Calculated properties

CH2CHC* → CHCHC* + H* on Al/Cu-terminated θ-CuAl2(101); optB88-vdW//rev-vdW-DF2 (remark: the same calculation in rev-vdW-DF2 missed its lab check; the surface itself rearranges); activation energy from the adsorbed reactant 1.21 eV
H2* dissociation to 2 H* on IrAl(110) (Al/Ir termination, 8.8 CH3/nm² precoverage), slab cell with a surface area of 1.02 nm²; RPBE//rev-vdW-DF2 (remark: the barrier may be too low, as DFT didn't follow the whole path); activation energy from the adsorbed reactant 1.69 eV; reverse activation barrier from the separately adsorbed products 2.05 eV; transition-state energy referenced to the vapour-phase reactant 1.70 eV
the reaction Co(iPr-amd)2* → Co(iPr-amd)* + iPr-amd* on Si-terminated CoSi2(111) precovered with 6.1 H per nm², 1.49 nm² cell, iPr-amd: N,N'-diisopropylacetamidinate; optB88-vdW//rev-vdW-DF2 (remark: the same calculation in rev-vdW-DF2 missed its lab check on clean surfaces' barriers; the barrier may be far too high, as the path may not begin at the reactant's lowest pose; a lower path may have been missed); activation energy from the adsorbed reactant 0.72 eV
dissociation SiHCl3* → SiCl3* + H* on the Ni-terminated δ-Ni2Si(100) surface (axis setting b < a < c) precovered with 22.9 Ni atoms per nm², slab cell with a surface area of 1.05 nm²; r2SCAN+rVV10//rev-vdW-DF2 (remark: the same calculation in rev-vdW-DF2 missed its lab check on clean surfaces' barriers; may include the slab's own magnetism; an adsorbed state may be short-lived; it may split as it lands; the saddle is mainly another motion than the bond's breaking); activation energy from the adsorbed reactant 0.05 eV
CH2CCHCCH* dissociation into CH2CCHCC* + H* on ScSi(010) (Sc/Si termination, c < a < b setting); optB88-vdW//rev-vdW-DF2 (remark: the same calculation in rev-vdW-DF2 missed its lab check); activation energy from the adsorbed reactant 1.48 eV; transition-state energy referenced to the vapour-phase reactant -2.14 eV
bond scission of adsorbed CH2CHCH2O that gives CH2CHCHO* and H* on nickel (111); rev-vdW-DF2 (remark: this method missed its lab check); activation energy from the adsorbed reactant 0.45 eV
splitting of adsorbed CO into adsorbed carbon and adsorbed O on Al-terminated Ni2Al3(10-11); RPBE//rev-vdW-DF2; activation energy from the adsorbed reactant 0.56 eV; transition-state energy referenced to the vapour-phase reactant -0.19 eV
CH3CH2I* dissociation to C2H5* + I* on I/Ru(0001) with an initial coverage of 4.9 I atoms/nm², slab cell with a surface area of 1.02 nm²; rev-vdW-DF2 (remark: this method missed its lab check on clean surfaces' barriers; further bonds break past the saddle); activation energy from the adsorbed reactant 0.25 eV; reverse activation barrier from the separately adsorbed products 0.87 eV; ΔEa,app (covered − clean), with gas-phase reference states 0.86 eV
reaction Ir(C2H4)2(acac)* → Ir(CH3C(O)CC(CH3)O)(C2H4)2* + H* on Ir(211) precovered with 6.6 CH3 per nm², 1.82 nm² cell, acac: acetylacetonate; rev-vdW-DF2 (remark: this method missed its lab check on clean surfaces' barriers; the barrier may be far too high, as the path may not begin at the reactant's lowest pose; DFT didn't follow the whole path); activation energy from the adsorbed reactant 1.53 eV; transition-state energy referenced to the vapour-phase reactant 0.78 eV
bond scission in SiBrCl3* yielding SiBrCl2* + Cl* on Si-terminated HfSi(210) (axes chosen so that b < c < a); r2SCAN+rVV10//rev-vdW-DF2 (remark: the same calculation in rev-vdW-DF2 missed its lab check); activation energy from the adsorbed reactant 0.44 eV; transition-state energy referenced to the vapour-phase reactant -0.34 eV
CH2CNCH2* dissociating to CH2NCCH* + H* on Al/Cu-terminated η2-CuAl(001) (b < c < a); RPBE//rev-vdW-DF2; activation energy from the adsorbed reactant 1.71 eV
the reaction PtF* → Pt* + F* on Pt(111); RPBE//rev-vdW-DF2; activation energy from the adsorbed reactant 1.33 eV